[GGA-PBEsol] BiSb3Te6, sheet, +1% biaxial strain in its plane (remark: doubtful: the k-points may have missed a band edge, or a crossing of bands): ionization energy = 5.1 eV
[LDA] Bi₅SbSeTe₈, nanosheet, uniaxially strained by +0.75% along a shortest lattice vector: ionization energy = 5.5 eV
[LDA] MoSeTe, nanosheet, +2.4% in-plane biaxial strain (remark: doubtful): ionization energy = 5.8 eV
[GGA-PBEsol] Ge2SSe, sheet: ionization energy = 4.4 eV
[GGA-PBEsol] Re₃Te₂Se₂Br, nanosheet, +1.5% in-plane biaxial strain: ionization energy = 6.0 eV
[HSE06@PBE] WSe₂, nanosheet: ionization energy = 5.2 eV
[HSE06@PBE] ordered Zn₀.₅Hg₀.₅Br₂, nanosheet: ionization energy = 7.5 eV
[r²SCAN] ordered WS₀.₅Se₁.₅, nanosheet, uniaxial strain εyy = -0.8%, y in-plane and ⊥ shortest lattice vector (remark: doubtful): ionization energy = 5.6 eV
[LDA] SnBiSbSe₄, nanosheet (remark: doubtful): ionization energy = 5.6 eV
[HSE06@PBE] PtSe₂, nanosheet, uniaxial strain εyy = +4%, y in-plane and ⊥ shortest lattice vector: ionization energy = 6.0 eV
[GGA-PBE] HfZrSe6, sheet, +3% biaxial strain in its plane (remark: doubtful): ionization energy = 5.3 eV
[GGA-PBE] PbCl₂, nanosheet: ionization energy = 7.4 eV